Computed values

Compound  Space group  Functional  Polycrystalline shear modulus in the Voigt-Reuss-Hill approximation [GPa]  Hill Young's modulus EH [GPa]  c11 [GPa]  c12 [GPa]  c13 [GPa]  c33 [GPa]
Y4Se3  R-3m  PET-OMAD-S (machine-learned potential)  32.82  85.22  112.4  29.95  61.75  108.9